First-principles data

formula; space group; functional; result
cubic Ce2Ni21B6 (cerium nickel boride); Fm-3m, cubic; r2SCAN meta-GGA; "average Bader charge of Ce 1.21 e; average Bader charge of Ni -0.02 e; average Bader charge of B -0.33 e"
orthorhombic RbNa2As (rubidium sodium arsenide); Pmmn, orthorhombic; r2SCAN+rVV10; "average Bader volume of Rb 35.1 Å³; average Bader volume of Na 12.6 Å³; average Bader volume of As 64.2 Å³"